Computed values

r²SCAN gives P on Ge's site next to Sn on Ge's site in diamond-cubic Ge (Fd-3m) (in its lowest form at each charge) a relaxation volume (charge +1, Fermi level at the valence band top) of 8.0 Å³, a relaxation volume (charge +1, Fermi level at the conduction band bottom) of 15.4 Å³, a slope of the formation energy with tensile biaxial strain in the (001) plane (charge +1, Fermi level at the valence band top) of -46 meV/% and a slope of the formation energy with tensile strain under uniaxial stress along [110] (charge +1, Fermi level at the valence band top) of -23 meV/%.

DD-r2SCAN predicts that a complex of Na at an interstitial site and Ge incorporated on the Si sublattice in alpha-quartz SiO₂ (P3₂21) (net spin 0 μB at charge +1 and 1 μB at charge 0, in a metastable form at charge 0) (remark: one charge is never the lowest (negative U)) has a transition level above valence band (+1/0) of 7.98 eV and a transition level below conduction band (+1/0) of 2.60 eV.

r2SCAN+rVV10 predicts that the band of the Si-N stretch of NH2 bonded to Si (2 modes per cell) at the reacting site after the step N-H* + Si(nPr)(OMe)3 → N-Si(nPr)(OMe)2* + MeOH on β-Si3N4(0001) with 6.0 NH2 and 6.0 NH per nm² (1.5 nm² cell) (remark: not checked against measurements; the product may have lower forms) has an infrared intensity (per cell, field normal to the surface) of 27 km/mol.

harmonic transition-state theory on optB88-vdW//rev-vdW-DF2 predicts that SiH₃N(CH₃)₂* dissociation to SiH₂N(CH₃)₂* + H* on the (101̄2) face of Si-terminated TaSi₂ carrying 7.9 CH₃O per nm² (1.53 nm² cell) (remark: the same calculation in rev-vdW-DF2 missed its lab check on clean surfaces' barriers; the layer has a lower arrangement that the search missed; the surface itself rearranges; counts from the reactant's rearranged layer; the top may be too high, as its layer is in a higher form than the reactant's; the search may have missed a lower arrangement of the layer; may include a further rebuilding of the surface; may be too fast, as any rise to the separated fragments isn't counted) has a log10 of the reaction probability per collision from the gas (300 °C, if the layer doesn't block it) of -15.6.

DD-PBE0 on r2SCAN geometries predicts that an additional Sn atom dissolved in a-SiC:H (42% H) (charge +2, Fermi level at mid-gap, mean over cells' lowest sites) (remark: not checked against measurements; the glass is a bond-switching model) has a solution energy (against a free Sn atom) of 1.63 eV.

BEEF-vdW on rescaled rev-vdW-DF2 geometries gives subsurface interstitial N under the Si-terminated C49-TiSi₂(021) surface (axes a < c < b, the most weakly bound atom of an adsorbed layer of 9.8 N atoms/nm² (8 per cell), with the others left on the surface, most stable site up to 2.37 Å deep) (remark: the same calculation in rev-vdW-DF2 missed its lab check on pure metals; the real surface would probably be partly covered by its own adatoms; the layer reconstructs the surface, and other reconstructions may be lower; a whole plane shifted sideways, so it may depend on the slab's size; reference state: metastable, as a structure with one of the layer's atoms under the surface lies lower) an energy relative to N on the surface of -0.27 eV.

ωB97X-D3(BJ) gives the transition state of the gas-phase ligand exchange MoHCp(CO)3 + Zn(C2H5)2 → Mo(C2H5)Cp(CO)3 + ZnH(C2H5) (singlet path) a Mo-H distance (breaking bond) of 2.43 Å, a Mo-H Mayer bond order (breaking bond) of 0.19, a Zn-C distance (breaking bond) of 2.21 Å, a Zn-C Mayer bond order (breaking bond) of 0.41, a Mo-C distance (forming bond) of 3.04 Å and a Mo-C Mayer bond order (forming bond) of 0.34.

rev-vdW-DF2 predicts that the reaction MoOCl4* + B* → MoOCl3* + BCl* on Mo(321) precovered with 16.2 B per nm² (1.11 nm² cell) (remark: this method missed its lab check on clean surfaces' barriers; the surface itself rearranges; the search may have missed a lower arrangement of the layer; the clean surface's value is doubtful) has an energy of the transition state less that on the clean surface, both relative to the gas of 3.00 eV.

optB88-vdW//rev-vdW-DF2 predicts that the reaction CH3OH* → CH3O* + H* on Ru(0001) precovered with 0.6 cymene per nm² (1.59 nm² cell, cymene: p-cymene) (remark: the same calculation in rev-vdW-DF2 missed its lab check on clean surfaces' barriers; any barrier to entering the layer is left out) has an energy of the transition state relative to the gas-phase reactant of -0.01 eV.

r2SCAN on HSE06 geometries gives a complex of N incorporated on the O sublattice and Ga incorporated on the In sublattice in bixbyite In₂O₃ (charge 0, spin 1/2, on the In site with 6 O at a mean 2.19 Å, about C1 symmetry, nucleus: Ga with 4 O at 1.97 to 2.25 Å and 1 N at 2.00 Å, part of the defect, 2.0 Å from the atom with the most spin) a quadrupole coupling eQVzz/h of ⁶⁹Ga of -18.6 MHz and a net spin on the atom (in its Voronoi cell) of -0.010 electrons.

r2SCAN ΔSCF on r2SCAN+rVV10 geometries predicts that a C atom (in C6H18N3Sn; bonded to 3 H and N; one of 6 alike) of reacted Sn(NMe2)4 (split into C6H18N3Sn (on Ni and Si) and C2H6N (on Si)) on clean NiSi(010) surface (indexed in Pnma with b as the shortest axis) (coverage 0.44 per nm²) (remark: not checked against measurements; the thin slab distorts; the surface is metastable, as it has a lower form; other products may be lower) has a core-level C 1s binding-energy shift (relative to C bonded to 3 H and N in gaseous Sn(NMe2)4, after adding the adsorbate-free surface's work function) of -0.61 eV, an initial-state part of the C 1s shift (relative to C bonded to 3 H and N in gaseous Sn(NMe2)4, after adding the adsorbate-free surface's work function) of 1.53 eV and a final-state (screening) part of the C 1s shift (relative to C bonded to 3 H and N in gaseous Sn(NMe2)4, after adding the adsorbate-free surface's work function) of -2.14 eV.

r2SCAN+rVV10 predicts that Ba/W-codoped HfO₂ in the antipolar Pbca phase, 6.25 cation% Ba and 6.25 cation% W (stress-free, one quasi-random Hf28Ba2W2O64 cell) has a mean Bader charge of Ba of 1.54 e, a mean Bader charge of Hf of 2.72 e, a mean Bader charge of W of 3.13 e and a mean Bader charge of O of -1.34 e.

optB88-vdW//rev-vdW-DF2 gives the reaction Al(CH3)F2* → AlF2* + CH3* on Al/Ru-terminated RuAl(110) (remark: this method puts whole depositions too far uphill) a reaction energy (each species adsorbed separately) of -0.01 eV.

PBE0-D3(BJ)/SMD//B3LYP-D4 predicts that the cleavage of the Si–Si bond in the Si cluster model Si(SiH₃)(OH)₂-SiH₃ by aqueous HF₂⁻ (4 further explicit waters, etchant at 1 mol/L, associative path) (remark: this method missed its lab check; the change with temperature is unreliable) has a log10 of the Eyring rate per bond in s⁻¹ (80 °C, 1 mol/L of etchant) of 4.1.

DD-PBE0 on HSE06 geometries predicts that a complex of Y incorporated on the Hf sublattice and W incorporated on the Hf sublattice in m-HfO₂ (charge -1, spin 1, about C1 symmetry, nucleus: Hf with 7 O at 2.04 to 2.24 Å, 3.4 Å from the atom with the most spin) has a net spin on the atom (in its Voronoi cell) of 0.006 electrons.

optB86b-vdW on r2SCAN geometries gives La in solid solution in CoSi₂ (Fm3̄m) (rich limits set by the pure elements or spontaneous vacancies, ignoring other compounds) (remark: the same calculation in r2SCAN missed its lab check; this route is in doubt) an equilibrium activation energy of diffusion by Si vacancies, from its most stable site (Co-rich) of 1.19 eV and an equilibrium activation energy of diffusion by Si vacancies, from its most stable site (Si-rich) of 1.86 eV.